First-principles data

* monoclinic B3Cd5FO9 (Cm), neutral point defect V(Cd) (next to 6 O), 36-site supercell: r2SCAN0 calculated widest gap in the density of states around E_F 3.027 eV, calculated HOMO-LUMO energy gap ΔE_HL 1.112 eV, total magnetization of the cell 2 μB, highest spin magnetic moment among all atomic sites 0.467 μB
* orthorhombic CaO3Pd (Cmcm), neutral point defect Pd(Ca), vs. pure elements, 30 atoms/cell: SevenNet-0 (machine-learned potential) (remark: doubtful) defect formation enthalpy ΔH_f 6.11 eV
* trigonal InSb5Te9 (P3m1), neutral point defect V(Te) (site 3 of 9), 45-site supercell: r2SCAN+rVV10 mean radial displacement of the defect's first coordination shell (positive outward) -0.167 angstrom, maximum change in position of a host atom 0.433 angstrom
* monoclinic Pd7Pt3 (C2/m): DFT-PBEsol E_form -0.02 eV atom⁻¹
* Ba2ZnGa4Ge3 (P-4m2): SOGGA density of states N(E) averaged over approximately E_F ± 0.4 eV 0.313 states/eV per atom
* tetragonal CCo2MgRu (P4/mmm), neutral point defect Mg(Co), 30-site supercell: DFT-PBEsol mean radial displacement of the defect's first coordination shell (positive outward) 0.151 angstrom, maximum change in position of a host atom 0.151 angstrom
* orthorhombic BY(100) surface (Cmcm), 5.3 Å thick: HISS work function 3.73 eV
* elpasolite Cl6Cs2NaTb, point defect Se(Cl), 1 in every 18 substituted: PBEsol+SOC (remark: doubtful) total magnetization of the cell 18.79 μB, highest spin magnetic moment among all atomic sites 5.860 μB, maximum absolute site-resolved orbital moment m_orb 1.272 μB
* trigonal Mo3S4Se4Ti (P3m1), point defect Br(S) (site 1 of 4), 1 in every 16 substituted: DFT (LDA) (remark: doubtful: it includes the strain energy of another functional's geometry) substitution energy E_sub 1.19 eV
* tetragonal KTe2Tl (I4/mcm), point defect Sn(Tl), 1 in every 8 substituted: BEEF-vdW (remark: doubtful) substitution energy E_sub -0.51 eV
* RuAl3 (P42/mnm), B substituting for Al (9-fold site), 1 in 24: DFT-r2SCAN substitution energy E_sub 2.12 eV
* tetragonal Al2CuYZn (I4mm): DFT-r2SCAN a-axis length 4.065 angstrom, unit-cell edge length c 10.65 angstrom
* tetragonal Ga6HfZr (P4/mmm), neutral point defect V(Ga) (next to 8 Ga and 4 Hf), 32-site supercell: r2SCAN+SOC density of states N(E) averaged over approximately E_F ± 0.4 eV 0.332 states/eV per atom
* TiZn6 (R-3m): DFT (LDA) density of states N(E) averaged over approximately E_F ± 0.4 eV 0.443 states/eV per atom
* orthorhombic Ag2Cl3Rb(010) surface (Immm), 8.2 Å thick: DFT-r2SCAN ionization potential 5.88 eV
* GdNi4As2 (P42/mnm), (100) surface, 10.8 Å film: DFT-PBEsol mean nearest-neighbor separation 2.403 angstrom, distance between the top and bottom atomic planes of the slab 10.47 angstrom, shortest interatomic distance d_min 2.245 angstrom
* tetragonal Au3Hf2Rh (P4mm), neutral point defect Rh(Au) (next to 5 Au and 5 Hf), vs. pure elements, 24 atoms/cell: DFT-HSE06 (remark: doubtful: it includes the strain energy of another functional's geometry) defect formation enthalpy ΔH_f -1.01 eV
* monoclinic Cs4O4Rh (C2/m), point defect P(O), 1 in every 16 substituted: BLYP total magnetization of the cell 9.002 μB, highest spin magnetic moment among all atomic sites 1.528 μB
* orthorhombic CNaNpO5 (Pmn2_1): DFT-HSE06 calculated bandgap energy 3.95 eV
* monoclinic SiSn (P2_1): DFT-HSE06 mean bond length at the Si site for 4-fold coordination 2.553 angstrom, mean bond length at the Sn site for 4-fold coordination 2.701 angstrom
* ScAu (Pm-3m), (110) surface, 4.7 Å film: HSEsol density of states N(E) averaged over approximately E_F ± 0.2 eV 0.639 states/eV per atom
* InGaSe2 (P-6m2), Cl substituting for Se (site 2 of 4), 1 in 24: r2SCAN+D3(BJ) (remark: doubtful) substitution energy E_sub 0.90 eV
* cubic BaP3Zn3 (Pm-3n), point defect Mg(Zn), 1 in every 12 substituted: DFT-r2SCAN substitution energy E_sub -0.32 eV
* SrFe2PAs (I4mm): HISS density of states N(E) averaged over approximately E_F ± 0.4 eV 0.262 states/eV per atom